Calculated properties

Calculations on wurtzite AlN with Y on 25% of the cation sites (stress-free, one quasi-random Al36Y12N48 cell) with DFT (PBEsol) (remark: not checked against measurements) yield an a of 3.289 Å and a unit-cell edge c of 5.110 Å.
Calculations on an O atom (bonded to 1 In, 1 Ga and 2 Zn; 2.49 Å from the defect) at an O vacancy holding two H (charge +2; as one H on metal and a hydroxyl; the missing O was bonded to 3 Ga; nearest metals Ga at 1.6 Å, Ga at 2.1 Å, Ga at 2.7 Å, Ga at 2.9 Å and In at 3.4 Å) in amorphous InGaZnO4 (cooled at 3 K/ps) with DFT (r2SCAN) (remark: such values missed their lab check; a learned potential made the glass; includes a lasting rearrangement of the glass) yield an oxygen-17 quadrupolar coupling C_Q of -3.62 MHz and a ηQ of 0.51.
With one-shot HSE06 on r2SCAN+rVV10 orbitals and geometries, we obtain for a free-standing ZrO2 slab (parent phase: monoclinic P21/c, orientation: (-111), cation layers: 5) (zero adsorbate coverage) (remark: not checked against measurements; the k-mesh can miss a band edge) an energy from the valence band maximum to the vacuum level (average of both surfaces) of 7.59 eV, an electron affinity averaged over both surfaces of 2.48 eV and a calculated band-gap energy (counting any surface states) of 5.11 eV.
With transition-state theory on rev-vdW-DF2//r2SCAN+rVV10 (no better than guessing on published processes), we obtain for the initial uptake of RuO4 after the inhibitor acetic acid (100 Pa; a full layer wherever it stays) on bare Cu(111) versus methylated amorphous SiO2 (a model of SiOCH), with 2.8 Si-CH3 and 1.4 OH per nm² (precursor at 10 Pa) (remark: this method missed its lab check on sticking probabilities; first steps on ideal surfaces, not a film's selectivity; one patch of a glass that a learned potential made; the limits are for a further step that takes 1 s or no time; the slab may have a lower form; this approach missed its lab check on selectivity; uptake on Cu(111) is rough; uptake on SiOCH may be too low) a lower bound on the orders of magnitude by which uptake is faster on Cu(111) than on SiOCH at 150 °C of 4.4, a lower bound on the orders of magnitude by which uptake is faster on Cu(111) than on SiOCH at 250 °C of 1.8, a lower bound on the orders of magnitude by which uptake is faster on Cu(111) than on SiOCH at 350 °C of 10.0, an upper bound of log_10(r_Cu(111)/r_SiOCH), r = uptake rate, at 150 °C of 12.6, an upper bound of log_10(r_Cu(111)/r_SiOCH), r = uptake rate, at 250 °C of 11.1 and an upper bound of log_10(r_Cu(111)/r_SiOCH), r = uptake rate, at 350 °C of 12.8.
Calculations on adsorbed Mo cluster of size n = 5 on Co(0001) (lowest total energy among the structures sampled, no cluster-surface reaction) with r2SCAN+rVV10 (remark: this method missed its lab check; rests on an intact structure that is metastable against reacting with the surface) yield an energy per atom to break the cluster up completely into isolated adatoms on the surface of 1.07 eV, an energy to remove one atom from the cluster as an isolated adatom of 0.87 eV, a per-atom energy with the bulk metal as zero of 1.53 eV, a per-atom atomization energy of the supported cluster, to free atoms and the bare surface of 4.45 eV and an energy required to break up into separate 3- and 2-atom clusters on the surface of 1.17 eV.
With DFT (PBEsol), we obtain for tetragonal (P42/nmc) ZrO2 with Ti on 12.5% of the cation sites (clamped to the polar phase's (001) plane at -2% biaxial strain, in its own lowest orientation, one quasi-random Zr28Ti4O64 cell) (remark: not checked against measurements) a shortest axis of the pseudocubic unit cell of 4.907 Å, an intermediate edge length of the pseudocubic cell of 5.115 Å and a long-axis lattice parameter of the pseudocubic cell of 5.136 Å.
With r2SCAN-D4//PBE0-D3(BJ), we obtain for the gas-phase reaction MoO2(acac)2 → MoO2(acac) + acac (acac: acetylacetonato) (remark: not checked against measurements) a BDE_298 of 323.2 kJ mol⁻¹.
With hybrid DFT (HSE06), we obtain for C on Si's site next to a vacancy of N in β-Si3N4 [P63/m] (in its lowest form at each charge) (remark: not checked against measurements) a relaxation volume (charge state +1, electron reservoir at the VBM) of -10.3 Å³, a relaxation volume at charge +1, Fermi level at the bottom of the conduction band of -8.1 Å³, a linear strain dependence of the formation energy under in-plane biaxial tension on (001), defect charge +1, Fermi level pinned at the valence band edge of 150 meV/%, a strain sensitivity of the defect formation energy under [100] uniaxial tensile stress, signed minimum over orientations (q = +1, Fermi level at VBM) of -45 meV/% and a max. dE_f/dε over orientations (uniaxial stress ∥ [100], tensile ε > 0, q = +1, EF = E_VBM) of 185 meV/%.